formula; symmetry; case; method; remark; result
Ba2CdSe3; Pnma; -; hybrid DFT (HSE06); -; "calculated widest gap near the Fermi level 2.535 eV; calculated gap between filled and empty levels 2.535 eV"
BaZrP2; R-3m; -; vdW-DF-cx; -; calculated band gap 0.0 eV
Ir2CoPtGe4Si4; P2/m; -; PET-OMat-S (machine-learned potential); -; "transverse speed of sound in a polycrystal 1.496 km/s; elastic Debye temperature 199.9 K"
FeCo5Al6; Cmmm; (010) facet, 12.0 Å thick film; r²SCAN+rVV10; -; surface energy 2.9 J/m2
RaSb2O6; P-31m; -; DFT (PBEsol); -; lowest optical phonon at the zone centre (negative if imaginary) 75.93 cm⁻¹
ordered TiBr0.5I2.5; Amm2; substitutional Se impurity at the I site (site 2 of 3), 1/20 substitution; rVV10; -; "density of states within about 0.4 eV of the Fermi level 0.685 states/eV per atom; spin polarisation near the Fermi level 4.51 %; net spin moment of the cell 0.965 μB; largest spin moment on one atom 0.278 μB"
AgCu8; R-3; (0001) surface, 18.8 Å film; r²SCAN+SOC; doubtful: it includes the strain energy of another functional's geometry; surface energy 1.6 J/m2
MnNi2S6; C2/m; isolated sheet, 2 ML; r²SCAN+rVV10; -; "mean distance to the nearest neighbour 2.259 Å; height between the outermost atoms 8.192 Å; mean spacing of the layers 5.599 Å"
NaPbIrH6; F-43m; (110) facet, 7.8 Å thick film; DFT (r2SCAN); -; surface energy 0.3 J/m2
Ba2Au4Sn3Sb; C222; substitutional K impurity at the Ba site, 1/6 substitution; DFT (PBEsol); -; "lattice constant a 6.820 Å; lattice constant b 6.817 Å; lattice constant c 11.05 Å; mean distance from the doped site to its 16 nearest neighbours 3.670 Å; change in volume per atom -0.106 %"
ScNbRuRh; F-43m; (110) facet, 13.4 Å thick film; DFT (LDA); -; work function 4.0 eV
Al6C3N2; R-3m; P substituting for C (4-fold site), 1 in 12; GAM; -; substitution energy 0.6 eV
Ca2Mg3Au2Ga; Cm; (010) surface, 6.5 Å film; DFT (r2SCAN); -; surface energy 0.9 J/m2
L10 NiPt; -; substitutional Na impurity at the Ni site, 1/16 substitution; HISS; doubtful: the run may have ended in a false, metastable or unconverged electronic or spin state; "density of states within about 0.4 eV of the Fermi level 0.258 states/eV per atom; spin polarisation near the Fermi level -23.21 %; net spin moment of the cell 23.25 μB; largest spin moment on one atom 1.460 μB"
TaNb2Co9; R-3m; (0001) facet, 18.5 Å thick film; DFT (PBEsol); -; calculated band gap 0.0 eV
FrNiBr3; P6_3/mmc; neutral Br antisite on the Ni site, 30 atoms per supercell, pure elements as reference; DFT (r2SCAN); -; formation energy 4.2 eV